First-principles data

| formula | case | method | remark | stable charge across the gap of amorphous In3GaZn2O8 [e] |
|---|---|---|---|---|
| In on Al's site near the interface of amorphous Al2O3 on amorphous In3GaZn2O8 | 2.0 Å into the amorphous Al2O3 from interface 2, at a site bonded to 4 O | HISS | one site in one model; shallow levels aren't counted | 0.00 |
| regular In atom (as a self-trapping site) near the interface of amorphous HfO2 on amorphous In3GaZn2O8 | 5-coordinated site (all O) in amorphous In3GaZn2O8, 3.1 Å away from interface 1 | HSE06 | one site in one model; shallow levels aren't counted | 0.00 |